First-principles data

When BiInTe [Pnma] is calculated with r2SCAN+rVV10, the density ρ is 7.23 g/cm3, the energy relative to the most stable decomposition products is -13 meV/atom and the E_coh is 2.87 eV/atom. We ran r²SCAN on Pd3Cu [P2/m] and found that its density ρ is 11.23 g/cm3, its energy relative to the most stable decomposition products is 13 meV/atom, its E_coh is 4.09 eV/atom and its N(EF) is 1.20 per eV per atom. When YBiO4 [C2/c] is calculated with r2SCAN+rVV10, the density ρ is 7.67 g/cm3 and the E_coh is 5.32 eV/atom. We ran r²SCAN on Ba4Pt4CdZn2In [P222] and found that its density ρ is 8.81 g/cm3, its energy relative to the most stable decomposition products is 71 meV/atom, its E_coh is 3.79 eV/atom and its N(EF) is 0.43 per eV per atom. We ran r2SCAN+rVV10 on RuTeSe [P213] and found that its density ρ is 8.60 g/cm3, its energy relative to the most stable decomposition products is 12 meV/atom and its E_coh is 4.41 eV/atom. We ran r²SCAN on Sn2Nb3O9 [I23] and found that its density ρ is 5.67 g/cm3, its energy relative to the most stable decomposition products is 169 meV/atom, its E_coh is 6.00 eV/atom and its N(EF) is 0.23 per eV per atom. We ran r²SCAN on W15Ga [Pm-3m] and found that its density ρ is 18.55 g/cm3, its E_coh is 7.58 eV/atom and its N(EF) is 0.389 per eV per atom. When In3TaSe4 [I-43m] is calculated with r2SCAN+rVV10, the density ρ is 5.91 g/cm3, the energy relative to the most stable decomposition products is 161 meV/atom and the E_coh is 3.90 eV/atom. We ran r²SCAN on Cu6HfWTe4Se4 [F-43m] and found that its density ρ is 6.63 g/cm3, its energy relative to the most stable decomposition products is 46 meV/atom and its E_coh is 3.97 eV/atom. We ran r²SCAN on TiSi2O6 [C2] and found that its density ρ is 2.59 g/cm3, its energy relative to the most stable decomposition products is 52 meV/atom and its E_coh is 6.50 eV/atom. When Pt4Sn3Ge [P63/mmc] is calculated with r²SCAN, the density ρ is 12.77 g/cm3, the energy relative to the most stable decomposition products is 45 meV/atom and the N(EF) is 0.28 per eV per atom. We ran r²SCAN on ReAlSi [P4/nmm] and found that its density ρ is 9.89 g/cm3, its energy relative to the most stable decomposition products is -126 meV/atom and its E_coh is 5.79 eV/atom. We ran r2SCAN+D4 on Y2CBr2 [P-3m1] and found that its density ρ is 4.84 g/cm3 and its energy relative to the most stable decomposition products is -32 meV/atom. We ran r²SCAN on Li3Ti3Mo4Si4N16 [P2/m] and found that its density ρ is 4.95 g/cm3, its energy relative to the most stable decomposition products is 31 meV/atom, its E_coh is 5.71 eV/atom and its N(EF) is 0.08 per eV per atom. When HfMo2O8 [P4/nnc] is calculated with r²SCAN, the density ρ is 5.06 g/cm3, the energy relative to the most stable decomposition products is 21 meV/atom and the E_coh is 6.20 eV/atom. When Ag2MgSnS4 [I-4] is calculated with r2SCAN+rVV10, the density ρ is 4.29 g/cm3, the energy relative to the most stable decomposition products is 28 meV/atom and the E_coh is 3.64 eV/atom. When Rh2ZnAl [Fm-3m] is calculated with r²SCAN, the density ρ is 9.37 g/cm3, the energy relative to the most stable decomposition products is 7 meV/atom, the E_coh is 4.84 eV/atom and the N(EF) is 0.26 per eV per atom. When Bi2TeS2 [R-3m] is calculated with rev-vdW-DF2, the density ρ is 7.01 g/cm3 and the energy relative to the most stable decomposition products is 19 meV/atom. We ran r²SCAN on Y3AmGe3 [R3c] and found that its density ρ is 6.88 g/cm3, its energy relative to the most stable decomposition products is 43 meV/atom, its E_coh is 4.64 eV/atom and its N(EF) is 0.65 per eV per atom. When Ho2ScHfRe6Ir2 [P3m1] is calculated with r²SCAN, the density ρ is 16.23 g/cm3, the energy relative to the most stable decomposition products is 60 meV/atom and the N(EF) is 0.49 per eV per atom. When Ca15OsO16 [P4/mmm] is calculated with r²SCAN, the density ρ is 4.06 g/cm3, the energy relative to the most stable decomposition products is 95 meV/atom and the E_coh is 5.64 eV/atom. As measured, Ti2InN (P63/mmc) has a density of 6.54 g/cm³ (theoretical density from lattice parameters). We ran r²SCAN on Ti2InN [R-3m] and found that its density ρ is 6.32 g/cm3, its E_coh is 5.22 eV/atom and its N(EF) is 0.713 per eV per atom. When NaNi2AlO6 [Pmm2] is calculated with r2SCAN+U+rVV10, the density ρ is 3.94 g/cm3 and the energy relative to the most stable decomposition products is 54 meV/atom. Experiment gives MgScBO4 (Pnma) a density of 3.325 g/cm³ (warwickite, X-ray diffraction). When warwickite MgScBO4 is calculated with r²SCAN, the density ρ is 3.55 g/cm3, the energy relative to the most stable decomposition products is 16 meV/atom and the E_coh is 6.52 eV/atom.